Calculated properties

We ran the study of adsorption in HSE06+D4 (starting from r2SCAN+rVV10's structures) on stibnite antimony trisulfide(1 0 0) and found that its ΔE_ads(CO) at the HSE06-D4 level is -0.21 eV.
When ScInSe3 (space group Fddd) is calculated with r2SCAN, the enthalpy of formation is -1.26 eV/atom.